We ran r²SCAN on hexagonal Ga2S3 and found that its calculated bandgap energy is 2.3 eV. In the lab, Ga2S3 (Cc) shows a band gap of 3.2 eV. When the (100) surface of Sr2Sc2O5 (C2/m) is calculated with r²SCAN, the IP is 4.6 eV. We ran r²SCAN on Ba4In6O13 (Iba2) and found that its theoretical density is 6.61 g/cm³, its E_hull (compound itself excluded from the hull) is 32 meV per atom and its E_coh per atom is 4.78 eV per atom. We ran r2SCAN+rVV10 on In2CrTe4 (P-3m1) and found that its sliding energy barrier is 1.70 meV Å⁻² and its interlayer sliding barrier (at the harder gap if there are two) is 1.70 meV Å⁻². We ran r²SCAN on the (110) surface of Li2BaSrH6 (Fm-3m) and found that its IP is 5.2 eV. When CrZr2O6 (P-1) is calculated with r2SCAN+U, the atomic volume is 11 Å³ per atom. When Sr2HfO4 (P42/ncm) is calculated with r²SCAN, the bulk modulus B_0 is 129 GPa. We ran a search for surface states (r2SCAN) on ZnGa2GeN4 (Pmn21) (remark: may differ on a face or cut of like energy) and found that its calculated E_g(surface, semilocal) is 2.19 eV. We ran r²SCAN on C15 YIr2 (Fd-3m) and found that its RMS Fermi velocity v_F,rms is 2.93 10⁵ m/s, its ω_p,a is 2.54 eV, its plasma frequency along the b axis is 2.54 eV and its intraband plasma frequency for c-axis polarisation is 2.54 eV. We ran r²SCAN on the (010) surface of ScHf3Si4 (Pm) and found that its E_surf is 1.8 J/m². We ran GGA-PBEsol on Li2BaAu3 (Cmcm) and found that its magnetic moment per atom is 0.0 Bohr magnetons per atom. When RhGe7Te16 (C2) is calculated with r2SCAN+rVV10, the atomic volume is 32 Å³ per atom. When Mo3C2 (R-3c) (temperature: 1600) is calculated with PET-MAD, by classical dynamics, the average linear CTE (300–1600 K, MD with a universal MLIP) is 8.8 ppm/°C. When RaInAlSe4 (P4/nbm) is calculated with r2SCAN+rVV10, the E_form is -1.3 eV per atom. When TcAlGe (I4mm) is calculated with r²SCAN, the theoretical density is 7.75 g/cm³, the E_hull (compound itself excluded from the hull) is -91 meV per atom and the E_coh per atom is 5.04 eV per atom. When NaNd3MnTi3O12 (P1) is calculated with r2SCAN+U, the theoretical density is 5.87 g/cm³ and the E_hull (compound itself excluded from the hull) is 7 meV per atom. When Hf2TiN3 (I4/mmm) is calculated with GGA-PBEsol, the shear modulus G is 169 GPa and the elastic modulus is 423 GPa. When the (221) surface of MgF2 (Pa-3) is calculated with r²SCAN, the E_surf is 0.8 J/m². We ran HSE on NaInGe2O6 (C2/c) and found that its E_form is -1.8 eV per atom. We ran r2SCAN+rVV10 on orthorhombic BiCrO3 and found that its bulk modulus B_0 is 197 GPa. When Mn3Fe (Immm) is calculated with r²SCAN, the shear modulus G is 76 GPa and the elastic modulus is 178 GPa. When TiFe14Ga (Cmmm) is calculated with r²SCAN, the magnetic moment per atom is 2.1 Bohr magnetons per atom. We ran r2SCAN+U on neutral V_{O} in cubic Co3O4 and found that its change in net magnetic moment per vacancy is 0.00 Bohr magnetons. We ran r²SCAN on Sr2Pt4SbAs2 (I-4m2) and found that its atomic volume is 22 Å³ per atom. When a (001)-oriented Ni3B surface (Pnma) (spin-restricted) is calculated with r²SCAN, the E_surf is 2.5 J/m². We ran r²SCAN on neutral V_{Bi} in La10Bi8O27 (P1) (μ_Bi at the Bi-rich limit) and found that its ΔE_f is 4.4 eV. When reidite (ZrSiO4) is calculated with HSE, the calculated lowest direct bandgap is 6.14 eV, the calculated SOC-corrected band gap is 6.03 eV, the theoretical density is 5.19 g/cm³ and the E_hull (compound itself excluded from the hull) is 78 meV per atom. As measured, it has a density of 5.19 g/cm³ (scheelite type). As measured, ZrSiO4 (phase not stated) has a band gap of 6.5 eV (approximate). We ran r2SCAN+U on Sc2V4O9 (C2/c) and found that its theoretical density is 4.54 g/cm³. We ran r²SCAN on the (10-10) surface of Ti6Zn2N (P-3m1) and found that its electron work function is 4.2 eV. When Na2Zn3F8 (C2/m) is calculated with an optimally tuned hybrid with spin-orbit coupling, the calculated bandgap energy is 10.2 eV. When CsAlTe2 (I4/mcm) is calculated with r2SCAN+rVV10, the magnetic moment per atom is 0.0 Bohr magnetons per atom. When a dilute solid solution of tin in Hf5CN4 (R-3m) is calculated with r²SCAN, the Sn solution enthalpy is 4.21 eV, the heat of solution of tin at its solubility limit is 4.21 eV and the ΔV_rel(Sn) is 2.2 Å3.